Crystal  Case  Theory  Remark  Result
Pca2₁ ZrO2 with 6.25% La on cation sites, compensated by vacancies on 1.56% of O sites  (001) film at +1% biaxial strain, one quasi-random Zr30La2O63 cell  r2SCAN+rVV10  -  mean in-plane stress (positive if tensile) 3.8 GPa
bare Ir(111)  band of the bend of IrH bonded to 9 Ir and Si (the higher in wavenumber of 2 such; one mode per cell) at the reacting site after the step SiH3* → SiH2* + H* (earlier: SiH4 dissociates at its bond to H), 1.0 nm² cell  rev-vdW-DF2  such values missed their lab check in r2SCAN+rVV10; one H had left the Si atom beforehand, which the equation doesn't show; the product may have lower forms  harmonic wavenumber 406 cm-1
hydroxylated hexagonal La2O3(0001), with 10.0 OH per nm²  Cl atom (bonded to Hf) of intact adsorbed HfCl4, coverage 0.83 per nm²  r2SCAN ΔSCF on r2SCAN+rVV10 geometries  not checked against measurements; one of several forms of this termination; the surface is metastable, as it has a lower form; a bond of the surface opens  initial-state part of the Cl 2p3/2 shift (relative to Cl bonded to Hf in gaseous HfCl4) -3.53 eV
aqueous-phase Si–N bond breaking by HF in silicon nitride modeled by the SiF3-N(SiH3)2 cluster  2 further explicit waters, etchant at 1 mol/L, associative path  ωB97M-V/SMD//B3LYP-D4  this method missed its lab check; ωB97M-V's Si-N barriers are far below those from measured etch rates  gas-phase electronic part of the Gibbs energy barrier at 25 °C -19.0 kJ/mol; continuum solvation part of the Gibbs energy barrier at 25 °C -4.1 kJ/mol; zero-point part of the Gibbs energy barrier at 25 °C 2.6 kJ/mol; thermal enthalpy part of the Gibbs energy barrier at 25 °C -1.2 kJ/mol; entropic (-TΔS) part of the Gibbs energy barrier at 25 °C 53.9 kJ/mol